We ran r²SCAN on HSE06 geometries on a lanthanum–lanthanum defect pair (La_Hf–La_Hf) in monoclinic hafnium dioxide in P21/c (q = -1, S = 1/2, approximately C1 symmetry) (remark: this charge is never the stable one) and found that its net spin on all the Hf atoms is -0.03 electrons, its net spin on all the La atoms is 0.01 electrons and its net spin on all the O atoms is 1.02 electrons.